Ti6InAlC2 (P4/mmm), neutral indium self-interstitial, pure-element reservoirs, 30-atom supercell; r²SCAN (remark: doubtful: it includes the strain energy of another functional's geometry); E_form 5.05 eV
SnPtS2Se2 (P2/m), two-dimensional crystal, 1L; PBE0@PBE; E_vac − E_CBM 4.26 eV
Ga2Al3 (C2/m), Li substituting for Ga, 1 in 16; r²SCAN (remark: doubtful: it includes the strain energy of another functional's geometry); substitutional energy -0.71 eV
Sc2TaNbRu4Si4 (Pm); r²SCAN; mass density 7.990 g/cm³; mean NN distance 2.524 Å; lattice parameter a 6.312 Å; cell length b 4.010 Å; unit cell dimension c 7.230 Å; cell angle beta (conventional cell) 90.03 degrees
GeSi2C2Sn (Cm), neutral tin-on-germanium antisite defect, calculated in a cell of 36 atoms; LAK; density of states within about 0.4 eV of the Fermi energy 0.057 states/eV per atom
V2O5 (Pnma), neutral oxygen vacancy (site 1 of 4), calculated in a cell of 28 atoms; PBE; total spin moment per cell 2.001 μ_B
In4Se3S (Pmn2_1), two-dimensional crystal, 2L; PBE+D3(BJ); cleavage energy 0.29 J/m²
YLuSe2F2 (R-3m), (11-20) slab, 6.1 Å thick film; HSE06; calculated minimum direct energy gap 2.970 eV